Calculated properties

bare Ru(0001), reaction [C5H14NSi]* + HfCp(OMe)3 → OMe* + [C5H14NSi]Hf(C5H5)(OMe)2* (HfCp(OMe)3 = (cyclopentadienyl)trimethoxohafnium) at a full inhibitor layer of (dimethylamino)trimethylsilane (bound by SiMe3(NMe2) → SiC5H14N* + ½ H2; 1.9 per nm²), 1.57 nm² cell; r2SCAN+rVV10 (remark: an unconfirmed saddle); Bader charge of the reacting Ru atom at the transition state 0.17 e; Bader charge of the reacting N atom at the transition state -1.46 e; Bader charge of the reacting Hf atom at the transition state 2.48 e; Bader charge of the reacting O atom at the transition state -1.18 e